According to PBEsol on HSE06 geometries, Al on Ga's site next to a vacancy of Ga in wurtzite GaN in P63mc (charge -2, spin 1/2, about C1 symmetry, nucleus: Ga with 4 N at 1.94 to 1.96 Å, 4.74 Å from the atom with the most spin) (remark: the isotropic part lacks core polarization) has a Fermi contact term for ⁶⁹Ga of 8.14 MHz and a ⁶⁹Ga anisotropic hyperfine parameter b (A∥ = a + 2b) of 1.89 MHz.
According to r2SCAN on HSE06 geometries, the complex formed by substitutional Mg on the Ga site and H at an interstitial site in monoclinic gallia (charge +1, spin 1/2, on the Ga site with 6 O at a mean 2.00 Å, about C1 symmetry, nucleus: Ga with 6 O at 1.93 to 2.11 Å, 2.11 Å from the atom with the most spin) (remark: the isotropic part lacks core polarization; in a test radical the isotropic part was over 25% off the all-electron value) has a Fermi contact term for ⁶⁹Ga of -40.0 MHz and a ⁶⁹Ga anisotropic hyperfine parameter b (A∥ = a + 2b) of -0.64 MHz.